Computed values

orthorhombic ZrRhPdCo in #47 was studied in PBEsol, where its density of states within about 0.2 eV of the Fermi energy equals 0.880 states/eV per atom, its mean magnitude of the group velocity on the Fermi surface equals 3.016 10⁵ m/s, its spin polarization near the Fermi level equals -56.53 %, its Hill shear modulus equals 98.32 GPa, its Hill-averaged Young's modulus equals 253.6 GPa and its largest atomic spin magnetic moment equals 1.298 Bohr magnetons.
Mg4Zn3CdS8 in C2 was studied in PET-MAD-S 1.6 (machine-learned potential) (remark: without LO-TO splitting), where its highest optical phonon frequency at Γ equals 372 cm⁻¹.